compound & symmetry & theory & calculated onset above band gap [eV] & onset of direct absorption at 10 per μm [eV] & direct absorption at 589 nm [per μm] & efficiency of an ideal solar cell 0.5 μm thick by direct absorption [%] \\
\hline
CsAgF3 & I4/mcm & r2SCAN shifted to the HSE06 gap & 0.14 & 2.36 & 0.90 & 19.4 \\
Cs2CeIn2As4 & C2/m & r2SCAN+rVV10 shifted to the HSE06 gap & 0.25 & 1.80 & 15 & 25.4 \\
Sr2YbSbBr3 & P4/mmm & r2SCAN+rVV10 shifted to the HSE06 gap & 0.00 & 2.14 & 8.9 & 22.8 \\
MnV2SbO8 & Cmmm & r2SCAN+U shifted to the HSE06 gap & 0.25 & 2.12 & 0.00 & 17.4 \\
K2U3N6 & C2/m & r2SCAN shifted to the HSE06 gap & 0.08 & 2.68 & 0.00 & 7.7 \\
C30H22N2O2S4 & P-1 & r2SCAN+rVV10 shifted to the HSE06 gap & 0.02 & 2.21 & 0.48 & 17.9 \\
LiBaCeO3 & Cmcm & r2SCAN+U shifted to the HSE06 gap & 0.66 & 6.30 & 0.91 & 14.8 \\
AgAsO3 & C2/c & r2SCAN shifted to the HSE06 gap & 0.58 & 4.33 & 0.00 & 6.1 \\